First-principles data

1. Ni2TaAl3 (Cmmm, No. 65): OFR2 average volume per atom 13.5 Å³ per atom
2. W-phase MgYZn2: DFT-HSE06 average volume per atom 20.0 Å³ per atom
3. In2AlP2As (I-4m2, No. 119), biaxially strained by +0.8% in the (001) plane: PET-OMAD-S+D3(BJ) (machine-learned potential) average volume per atom 23.9 Å³ per atom
4. ZnHg4SSeTe3 (Cm, No. 8): r²SCAN+D3(BJ)-ATM average volume per atom 30.1 Å³ per atom